With PBE0, we obtain for cubic perovskite CsZnF3 a net moment of 0.0 μB per atom.